{"compound": "corundum (Al2O3)", "system": "Zr–N complex (Zr(Al)–N(O)), charge -1, spin 1/2, about C1 symmetry, nucleus: O with 3 Al at 1.81 to 2.04 Å and 1 Zr at 2.22 Å, 2.22 Å from the atom with the most spin", "method": "hybrid DFT (HSE06)", "smallest-magnitude principal value of the ¹⁷O hyperfine tensor [MHz]": -4.87, "intermediate-magnitude principal value of the ¹⁷O hyperfine tensor [MHz]": -5.42, "¹⁷O HFC principal value Aii (greatest in magnitude) [MHz]": -16.2, "core-polarisation term of the isotropic ¹⁷O HFCC [MHz]": 1.90}
{"compound": "monoclinic ZrO2", "system": "Mg–C complex (Mg(Zr)–C(O)), charge -1, spin 1/2, on the O site with 3 Zr at a mean 2.09 Å, about C1 symmetry, nucleus: O with 3 Zr at 2.04 to 2.13 Å, 2.81 Å from the atom with the most spin", "method": "hybrid DFT (HSE06)", "remark": "this charge is never the stable one", "smallest-magnitude principal value of the ¹⁷O hyperfine tensor [MHz]": -2.99, "intermediate-magnitude principal value of the ¹⁷O hyperfine tensor [MHz]": -3.13, "¹⁷O HFC principal value Aii (greatest in magnitude) [MHz]": -7.28, "core-polarisation term of the isotropic ¹⁷O HFCC [MHz]": 0.86}
{"compound": "baddeleyite-type HfO2", "system": "N–Sn complex (N(i)–Sn(Hf)), charge +2, spin 1/2, about C1 symmetry, nucleus: O with 1 N at 1.37 Å and 3 Hf at 2.24 to 2.41 Å, 1.37 Å from the atom with the most spin", "method": "hybrid DFT (HSE06)", "smallest-magnitude principal value of the ¹⁷O hyperfine tensor [MHz]": 5.83, "intermediate-magnitude principal value of the ¹⁷O hyperfine tensor [MHz]": 8.31, "¹⁷O HFC principal value Aii (greatest in magnitude) [MHz]": -55.1, "core-polarisation term of the isotropic ¹⁷O HFCC [MHz]": 14.6}
{"compound": "ordered Hf0.5Zr0.5O2", "space_group": "Pc", "system": "S substitutional on O (S(O)), polar orthorhombic phase, Hf and Zr in alternate (001) planes, charge +3, spin 1/2, on the O site with 2 Hf and 1 Zr at a mean 2.11 Å, about C1 symmetry, nucleus: O with 1 S at 1.64 Å, 2 Hf at 2.22 to 2.31 Å and 1 Zr at 2.53 Å, 1.64 Å from the atom with the most spin", "method": "hybrid DFT (HSE06)", "remark": "this charge is never the stable one", "smallest-magnitude principal value of the ¹⁷O hyperfine tensor [MHz]": -0.43, "intermediate-magnitude principal value of the ¹⁷O hyperfine tensor [MHz]": 3.53, "¹⁷O HFC principal value Aii (greatest in magnitude) [MHz]": -28.1, "core-polarisation term of the isotropic ¹⁷O HFCC [MHz]": 5.74}
{"compound": "monoclinic Ga2O3", "system": "Re substitutional on Ga (Re(Ga)), charge +2, spin 1, on the Ga site with 6 O at a mean 2.00 Å, about C1 symmetry, nucleus: O with 2 Ga at 1.87 to 2.01 Å and 1 Re at 1.98 Å, 1.98 Å from the atom with the most spin", "method": "hybrid DFT (HSE06)", "smallest-magnitude principal value of the ¹⁷O hyperfine tensor [MHz]": -3.44, "intermediate-magnitude principal value of the ¹⁷O hyperfine tensor [MHz]": 6.40, "¹⁷O HFC principal value Aii (greatest in magnitude) [MHz]": -17.3, "core-polarisation term of the isotropic ¹⁷O HFCC [MHz]": 6.92}
{"compound": "alpha-quartz SiO2", "system": "interstitial K atom (K(i)), charge 0, spin 1/2, about C1 symmetry, nucleus: O with 2 Si at 1.61 to 1.74 Å and 1 K at 2.40 Å, 1.74 Å from the atom with the most spin", "method": "hybrid DFT (HSE06)", "remark": "this charge is never the stable one", "smallest-magnitude principal value of the ¹⁷O hyperfine tensor [MHz]": -31.2, "intermediate-magnitude principal value of the ¹⁷O hyperfine tensor [MHz]": -31.4, "¹⁷O HFC principal value Aii (greatest in magnitude) [MHz]": -39.0, "core-polarisation term of the isotropic ¹⁷O HFCC [MHz]": 1.20}
{"compound": "rutile TiO2", "system": "Tc substitutional on Ti (Tc(Ti)), charge +2, spin 1/2, about C2 symmetry, nucleus: O with 3 Ti at 1.90 to 2.04 Å, 3.57 Å from the atom with the most spin, mean of 2 alike", "method": "hybrid DFT (HSE06)", "smallest-magnitude principal value of the ¹⁷O hyperfine tensor [MHz]": 0.46, "intermediate-magnitude principal value of the ¹⁷O hyperfine tensor [MHz]": 0.60, "¹⁷O HFC principal value Aii (greatest in magnitude) [MHz]": -1.22, "core-polarisation term of the isotropic ¹⁷O HFCC [MHz]": 0.28}
{"compound": "cubic Y2O3", "space_group": "Ia-3", "system": "Fe on Y's site, charge -2, spin 3/2, on the Y site with 6 O at a mean 2.28 Å, about C1 symmetry, nucleus: O with 4 Y at 2.23 to 2.29 Å, 3.57 Å from the atom with the most spin", "method": "hybrid DFT (HSE06)", "smallest-magnitude principal value of the ¹⁷O hyperfine tensor [MHz]": 2.23, "intermediate-magnitude principal value of the ¹⁷O hyperfine tensor [MHz]": 2.35, "¹⁷O HFC principal value Aii (greatest in magnitude) [MHz]": 3.20, "core-polarisation term of the isotropic ¹⁷O HFCC [MHz]": -0.33}